Computed values

RPBE run on MnSnNAs (P3m1) finished: N(E) within ~0.2 eV of EF = 0.327 states/eV per atom, Fermi-surface average of vF = 3.489 10⁵ m/s, spin polarization around the Fermi energy = -5.86 %, maximum local spin moment = 3.040 μ_B
SCAN run on Zr2CN (Pnma) finished: N(E) within ~0.4 eV of EF = 0.304 states/eV per atom